We ran r2SCAN+rVV10 on the reaction Si-N + H2 → Si-H + H-N of one molecule with one Si-N bond in amorphous SiOCN with 11 at.% H (Si40O40N18C10H14 model) (for the bond with the lowest-lying transition state identified) (remark: barely checked against measurements; the glass is a bond-switching model; probably about 0.2 eV too low, to judge by coupled cluster on molecules) and found that its activation energy relative to the molecule's lowest-energy state next to the bond is 1.89 eV.
When a substitutional tellurium atom in Si (silicon) (1 × 10²⁰ cm⁻³ defects in the +1 charge state, 1 unpaired electron each, excluding scattering by free carriers) is calculated with r2SCAN + T-matrix and Boltzmann transport (remark: this method missed its lab check on dopants that give free carriers; leaves out scattering by the defect's spin or reorientation; sensitive to a small gap between the defect's levels), the lattice thermal conductivity κL at 300 K for a boundary mean free path of 20 nm is 13.0 W/m-K, the lattice thermal conductivity κL at 300 K for a boundary mean free path of 100 nm is 23.0 W/m-K and the lattice thermal conductivity κL at 300 K for a boundary mean free path of 1000 nm is 32.4 W/m-K.
When interstitial F at the Σ5 (310)[001] symmetric tilt grain boundary in fluorite CoSi2 (segregant areal density 1.12 nm^-2) is calculated with PBEsol + Landauer transport (remark: the same calculation in r2SCAN missed its lab check on pure metals' clean boundaries; a lower structure may exist; may not be converged), the impurity-induced excess boundary resistance (resistance × area) is 0.61 fΩ m², the RA is 2.84 fΩ m², the R̄ is 69.7 % and the Landauer conductance per unit area is 0.2452 ×10¹⁵ S/m².
We ran PBE0-D3(BJ)/SMD//B3LYP-D4 on H3PO4 attack on a Ge(OH)3-OGe(OH)3 cluster representing GeO2 with Ge–O bond rupture in aqueous medium (3 additional explicit H₂O, etchant at 1 mol L⁻¹, associative reaction path) (remark: this method missed its lab check) and found that its free energy of the pre-reaction complex with respect to the isolated reactants at 25 °C is -3.6 kJ/mol, its activation free energy from the separated reactants to the first transition state (Ge–O bond formation) at 25 °C is 19.5 kJ/mol, its ΔG(INT) vs. separated reactants (adduct, 25 °C) is 14.9 kJ/mol, its Gibbs free energy ΔG at 25 °C of the second transition state, in which the Ge–O bond breaks and H is transferred, referenced to infinitely separated reactants is 30.2 kJ/mol and its Gibbs free energy change from the separated reactants to the product complex at 25 °C is 6.0 kJ/mol.
We ran r2SCAN+rVV10 on one Zn adatom on free-standing monolayer h-BN with a tetravacancy (one N and its three neighbours removed) whose 6 rim atoms each hold one H (at its final position after adsorption) (remark: this method missed its lab check) and found that its out-of-plane distance from the center plane of the sheet is 3.02 Å.
When CH3C on Mo(321) (simulation cell of 1.11 nm² in the surface plane) is calculated with rev-vdW-DF2, the average formation energy per adsorbate at a coverage of 0.9 nm⁻², relative to gas-phase CH4 and H2 is 0.87 eV, the average formation energy per adsorbate at a coverage of 2.7 nm⁻², relative to gas-phase CH4 and H2 is 0.82 eV, the average formation energy per adsorbate at a coverage of 4.5 nm⁻², relative to gas-phase CH4 and H2 is 0.83 eV, the average formation energy per adsorbate at a coverage of 5.4 nm⁻², relative to gas-phase CH4 and H2 is 0.83 eV, the average formation energy per adsorbate at a coverage of 7.2 nm⁻², relative to gas-phase CH4 and H2 is 0.96 eV and the average formation energy per adsorbate at a coverage of 9.0 nm⁻², relative to gas-phase CH4 and H2 is 1.18 eV.
When a pair made of interstitial oxygen and interstitial oxygen in β-gallium(III) oxide [C2/m] (charge +2, at a 3-fold site of O, C1 symmetry, atom: the other of the defect's two O, with 2 O as neighbours) is calculated with DFT (r2SCAN), the on-site force constant along the stiffest axis (all other atoms fixed) is 32.7 eV/Å², the middle eigenvalue of the on-site force-constant matrix with all other atoms held fixed is 18.7 eV/Å² and the on-site force constant along the softest direction (all other atoms fixed) is 7.65 eV/Å².
When the gas-phase electron-impact dissociative ionization e + AlFI2 → AlFI⁺ + I + 2e is calculated with B2GP-PLYP-D3(BJ)//ωB97X-D3(BJ) (remark: not checked against measurements), the thermochemical threshold at 0 K is 11.10 eV.
When an O atom (neighbours Ga at 1.83 Å (which has 5 O), Ga at 1.93 Å (5 O), In at 2.15 Å (5 O); 1.93 Å from the defect) at an O vacancy holding one H (charge -1; as H on metal; the missing O was bonded to 1 In and 2 Ga; nearest metals Ga at 1.6 Å, Ga at 2.2 Å, In at 2.5 Å, Ga at 2.7 Å and Ga at 3.5 Å) in amorphous InGaZnO_x (In/Ga/Zn molar ratio 2/3/1) is calculated with DFT (r2SCAN) (remark: such values missed their lab check; a learned potential made the glass; it may ionize in a larger cell; metals trap two of the electrons, and in HSE06 such forms are almost never as stable as charge +1), the ¹⁷O QCC (C_Q) is 5.13 MHz and the asymmetry parameter of the nuclear quadrupole interaction is 0.58.
When CCCC* → 2 C2* on Al-terminated RuAl(100) is calculated with harmonic transition-state theory on rev-vdW-DF2 (remark: this method missed its lab check on barriers), the log10(k1/s⁻¹), forward step, T = 200 °C is 7.0, the log10(k1/s⁻¹), forward step, T = 300 °C is 8.1, the log10(k1/s⁻¹), forward step, T = 400 °C is 8.8 and the log10(k_rev/s⁻¹) at 300 °C, per site at unit coverages is 7.8.
We ran hybrid DFT (HSE06) on a pair made of a silicon-on-nitrogen antisite and the nitrogen vacancy in beta-silicon nitride (charge -3, spin 1/2, on the N site with 3 Si at a mean 1.74 Å and the N site with 3 Si at a mean 1.74 Å, about C1 symmetry, nucleus: Si with 3 N at 1.85 to 1.90 Å and 1 Si at 2.34 Å, with the most spin) (remark: the isotropic part lacks core polarization) and found that its Fermi-contact hyperfine coupling a for silicon-29 is -334 MHz and its anisotropic HF interaction constant b for ²⁹Si (defined by A∥ = a + 2b) is -17.3 MHz.
We ran ωB97M-V//r2SCAN+rVV10 on the etch step *PH + HF(g) → F (on 2 In) + *PH-H (HF splitting its H-F bond) on InP(100)-(2×2), ending in P dimers with one H each (lateral cell area of 1.39 nm²) (remark: not checked against measurements) and found that its activation energy Ea, referenced to the adsorbed state is 0.72 eV, its transition-state energy relative to the separated reactants is 0.38 eV and its backward reaction barrier is 0.95 eV.
When an isolated pair of neutral Si and Xe atoms (lowest electronic state found, relative to the separate atoms) is calculated with scalar-relativistic PBE0 (remark: not checked against measurements), the pair interaction energy at an interatomic distance of 1.2 Å is 72.60 eV, the pair interaction energy at an interatomic distance of 1.3 Å is 51.39 eV, the pair interaction energy at an interatomic distance of 1.4 Å is 36.04 eV, the pair interaction energy at an interatomic distance of 1.5 Å is 25.03 eV, the pair interaction energy at an interatomic distance of 1.6 Å is 17.24 eV and the pair interaction energy at an interatomic distance of 1.8 Å is 8.001 eV.
We ran r2SCAN+rVV10 on a free-standing ZrO2 slab (parent phase: monoclinic P21/c, orientation: (111), cation layers: 3) (in-plane lattice constants optimized, areas taken before relaxation, unpassivated) (remark: not checked against measurements) and found that its layer-averaged cation Bader charge (cation layer 1 from the surface, mean of top and bottom) is 2.63 e and its layer-averaged cation Bader charge (cation layer 2 from the surface, mean of top and bottom) is 2.67 e.
We ran DFT (r2SCAN) on polar orthorhombic (Pca21) ZrO2 with Al on 6.25% of the cation sites and compensating vacancies on 1.56% of the O sites ((111) film at -1% biaxial strain, one quasi-random Zr30Al2O63 cell, single domain, axis 1 the long one and 3 along the polarization as counted from fluorite) (remark: not checked against measurements; the polar phase is strongly distorted) and found that its second-order elastic constant C44 is 67 GPa, its second-order elastic constant C55 is 33 GPa and its second-order elastic constant C66 is 71 GPa.
When inward migration of boron at the Al/Ni-terminated (110) surface of NiAl (B areal density 1.4 nm⁻², from the energetically preferred site in the top 2.15 Å to that 2.15–4.3 Å below the surface) is calculated with r2SCAN+rVV10 on rescaled rev-vdW-DF2 geometries (remark: not checked against measurements), the overall energy barrier without zero-point correction is 1.11 eV.
When a surface O atom (bonded to H and Ga, and to W of the adsorbate; donating an H bond to O; 1.4 Å below the adsorbate-free surface's top heavy atom) beside the adsorbed product of the step O-H* + WF6 → O-WF5* + HF on amorphous InGaZnO4 with 6.9 OH groups/nm² (surface coverage 0.86 nm⁻²) is calculated with r2SCAN on r2SCAN+rVV10 geometries (remark: one small patch, and a learned potential made the glass; the surface is metastable, as it has a lower form; the product may have lower forms), the Bader atomic charge q(O) in the electronic ground state is -1.27 e and the Bader charge on O in the core-hole state, including the charge of the hole is -0.83 e.
We ran rev-vdW-DF2 on Zn in place of one Rh atom 4.5 Å below the stepped Rh(211) surface and found that its Zn height above the topmost atoms of the clean surface is -4.55 Å, its off-site relaxation distance of zinc is 0.01 Å, its d_min(Zn–Rh) is 2.68 Å, its net Bader charge of Zn is 0.45 e and its max. host atom displacement is 0.02 Å.
When the third transition state for Ge–O bond cleavage in Ge(OH)3-OGe(OH)3 (GeO2 cluster model) by NH3 in water (3 further explicit waters, etchant at 1 mol/L, associative path; at this point: 2 H transfers) is calculated with ωB97M-V/SMD//B3LYP-D4, the Wiberg bond index (WBI) for the Ge-O bond to the departing group is 0.41, the IAO partial charge of the central Ge is 1.65 e and the IAO atomic charge on the departing O atom is -0.89 e.
When the gas-phase dissociative ionization e⁻ + AsMe2(iPr) → AsMe(iPr)⁺ + CH3 + 2 e⁻ is calculated with PBE0-D3(BJ)//ωB97X-D3(BJ) (remark: not checked against measurements), the thermochemical threshold at 0 K is 10.04 eV.
We ran PBE0-D3(BJ)//ωB97X-D3(BJ) on the gas-phase ligand exchange IrCp(CO)2 + Al(CH3)3 → Ir(CH3)(CO)2 + Al(CH3)2Cp (remark: not checked against measurements) and found that its ΔH of reaction at 298 K is 162.1 kJ/mol.
We ran r2SCAN ΔSCF on r2SCAN+rVV10 geometries on a C atom (in C12H27HfO3; bonded to O and 3 C; one of 3 alike) of the adsorbed product of the step O-H* + Hf(OtBu)4 → O-Hf(OtBu)3* + tBuOH on monoclinic HfO2(-111) hydroxylated to 2.3 bridged and 2.3 terminal OH groups/nm² (surface coverage 0.76 nm⁻²) (remark: not checked against measurements; the product may have lower forms) and found that its core-level C 1s binding-energy shift (relative to C bonded to O and 3 C in gaseous Hf(OtBu)4) is 0.06 eV, its initial-state part of the C 1s shift (relative to C bonded to O and 3 C in gaseous Hf(OtBu)4) is 1.08 eV and its final-state (screening) part of the C 1s shift (relative to C bonded to O and 3 C in gaseous Hf(OtBu)4) is -1.02 eV.
When gaseous 1,3,5-C6H3F3⁻ (doublet, anion of: 1,3,5-trifluorobenzene) is calculated with ωB97X-D3(BJ) (remark: the ion is at best metastable), the length of the shortest C-F bond is 1.377 Å, the largest carbon–fluorine bond length is 1.439 Å, the shortest C–C bond length is 1.363 Å, the d_max(C–C bond) is 1.439 Å, the length of the shortest C-H bond is 1.080 Å and the largest carbon–hydrogen bond length is 1.085 Å.
When the elementary step Al(CH3CH(CH2)CH3)3* + ScBr3* → Al(CH3CH(CH2)CH3)3Br* + ScBr2* on Al3Sc(111) with mixed Al/Sc termination is calculated with rev-vdW-DF2 (remark: this method puts whole depositions too far uphill), the ΔrE for separately adsorbed species is 1.01 eV.